When Ca5Cu in P4/mmm is calculated with LDA, the density of states within about 0.4 eV of the Fermi level is 1.059 states/eV per atom. We ran GGA-PBEsol on V10InGa in C2/m (-2% biaxial strain in the (100) plane) and found that its density of states within about 0.4 eV of the Fermi level is 0.927 states/eV per atom, its energy relative to the unstrained cell is 10.45 meV/atom and its mean in-plane stress, positive in tension is -6.250 GPa. We ran r²SCAN on Fe3MnB2 in Fmm2 and found that its density of states within about 0.4 eV of the Fermi level is 0.517 states/eV per atom, its spin polarisation near the Fermi level is -21.35 % and its largest spin moment on one atom is 2.729 μB. We ran SCAN+rVV10 on TaNb3Se2 in P4mm and found that its density of states within about 0.4 eV of the Fermi level is 0.544 states/eV per atom. We ran GGA-PBEsol on PdPt3Te4 in C2/m and found that its density of states within about 0.4 eV of the Fermi level is 0.534 states/eV per atom, its shear modulus (Hill average) is 20.16 GPa, its Young's modulus (Hill average) is 57.53 GPa, its highest zone-centre vibration of the computed cell is 173.7 cm⁻¹, its energy of mixing from PdTe and PtTe in the P63/mmc structure is -2.941 meV/atom and its Poisson's ratio (Hill average) is 0.427. We ran LDA on Ta4Mo in P-1 and found that its density of states within about 0.4 eV of the Fermi level is 1.032 states/eV per atom. We ran SOGGA on Hf2ZrVZn2Ga2 in C222 and found that its density of states within about 0.4 eV of the Fermi level is 0.684 states/eV per atom. When NiPt5Cu4Ga2 in C2/m (pressure: 4 GPa) is calculated with SOGGA, the density of states within about 0.4 eV of the Fermi level is 0.441 states/eV per atom. We ran GGA-PBEsol on Nb6CN5 in Amm2 and found that its density of states within about 0.4 eV of the Fermi level is 0.129 states/eV per atom, its shear modulus (Hill average) is 177.4 GPa, its Young's modulus (Hill average) is 444.6 GPa, its Poisson's ratio (Hill average) is 0.253, its longitudinal speed of sound in a polycrystal is 8.295 km/s and its transverse speed of sound in a polycrystal is 4.772 km/s. When NbVB4 in Pmmm (1:1 superlattice) is calculated with LDA (VWN), the density of states within about 0.4 eV of the Fermi level is 0.419 states/eV per atom. When PbGe5Si2 in Pmm2 is calculated with BEEF-vdW, the density of states within about 0.4 eV of the Fermi level is 0.054 states/eV per atom. When NbMo2Ru9 in P-3m1 is calculated with HSE, the density of states within about 0.4 eV of the Fermi level is 0.780 states/eV per atom, the highest zone-centre vibration of the computed cell is 229.5 cm⁻¹ and the energy of mixing from NbRu3 and MoRu3 in the Pm-3m structure is -4.249 meV/atom. We ran OFR2 on ordered CaCuSb0.25As0.75 in I4mm (pressure: 20 GPa) and found that its density of states within about 0.4 eV of the Fermi level is 0.123 states/eV per atom. When Mn2FeNi9 in P-3m1 is calculated with r²SCAN, the density of states within about 0.4 eV of the Fermi level is 0.513 states/eV per atom, the spin polarisation near the Fermi level is -36.94 % and the largest spin moment on one atom is 3.623 μB. When Ca3W2As6 in I4/mmm is calculated with MS0, the density of states within about 0.4 eV of the Fermi level is 0.539 states/eV per atom. We ran GGA-PBEsol on Nb3V2Cr in P2/m and found that its density of states within about 0.4 eV of the Fermi level is 1.396 states/eV per atom.